Computed values

HSE06 at r2SCAN's lattice gives an As–N defect pair (As_Si–Nᵢ) in 4H-silicon carbide (polytype 4H, defect charge 0, local symmetry C1) a N–C bond length at the defect of 1.409 Å.